Calculated properties

formula	space group	case	method	remark	result
Ti2SnPtS8	No. 156	-	r2SCAN+rVV10	-	hole mass (harmonic mean over directions) 2.041 m_e
ordered Mg0.25Hg0.25Zn0.5Te0.25Se0.75	No. 8	+3% isotropic strain within the (001) plane	PBEsol	-	hole mass (harmonic mean over directions) 0.205 m_e; energy relative to the unstrained cell 7.275 meV/atom; mean in-plane stress, positive in tension 1.481 GPa
YOI	No. 166	+2.4% isotropic strain within the (0001) plane	r2SCAN+D3(BJ)	-	hole mass (harmonic mean over directions) 0.835 m_e; energy relative to the unstrained cell 10.87 meV/atom; mean in-plane stress, positive in tension 3.029 GPa
ordered Ge0.125Si0.875	No. 8	-0.8% isotropic strain within the (010) plane	PBEsol	-	hole mass (harmonic mean over directions) 0.208 m_e; energy relative to the unstrained cell 1.662 meV/atom; mean in-plane stress, positive in tension -1.624 GPa
SrPbMgH6	No. 156	-	WC	-	hole mass (harmonic mean over directions) 0.493 m_e
CsScH2P2O8	No. 14	-	TASK	doubtful	hole mass (harmonic mean over directions) 3.009 m_e
CdHgZn3Se5	Imm2	+3% biaxial strain in the (001) plane	PBEsol+D3	-	hole mass (harmonic mean over directions) 0.150 m_e
BaHfSe3	I4/mcm	-	PBEsol	doubtful	hole mass (harmonic mean over directions) 0.257 m_e
NaZrPO5	No. 15	-	PBEsol	doubtful	hole mass (harmonic mean over directions) 0.862 m_e
ordered Al0.5Ga0.5PTe2Se2	No. 1	uniaxial [100] strain of +1%, laterally clamped	PBEsol	-	hole mass (harmonic mean over directions) 0.339 m_e; energy relative to the unstrained cell 0.543 meV/atom; uniaxial stress, positive in tension 0.664 GPa
SNF3	Pnma	-	rev-vdW-DF2	-	hole mass (harmonic mean over directions) 3.171 m_e
CuC2N3	No. 62	-	PBEsol	doubtful	hole mass (harmonic mean over directions) 1.950 m_e